We ran HSE12 on trigonal intermetallic Co2Ga2Sn (P-3m1) and found that its cell volume per atom is 14.5 Å3/atom.
When monoclinic Ir2Sn2SeS (Pc) (-2.4% isotropic strain within the (010) plane) is calculated with DFT-PBEsol, the cell volume per atom is 18.7 Å3/atom.
When cubic Kr (krypton) (Fm-3m) is calculated with r2SCAN+D3(BJ), the cell volume per atom is 46.3 Å3/atom.
We ran DFT-r2SCAN on orthorhombic LiMgLa2Co2Si4 (C222) and found that its cell volume per atom is 18.3 Å3/atom.
When rhombohedral Cd4PbTe5 (cadmium lead telluride) (R-3m) is calculated with DFT-PBEsol, the cell volume per atom is 28.1 Å3/atom.
We ran DFT-PBEsol on tetragonal intermetallic BaEu4Y4 (I4/mmm) and found that its cell volume per atom is 34.7 Å3/atom.
When monoclinic AgAlSiS4 (C2) is calculated with PET-OMAD-S (machine-learned potential), the cell volume per atom is 21.3 Å3/atom.
When IrAlCl6 (C2/m) is calculated with optB88-vdW, the cell volume per atom is 22.3 Å3/atom.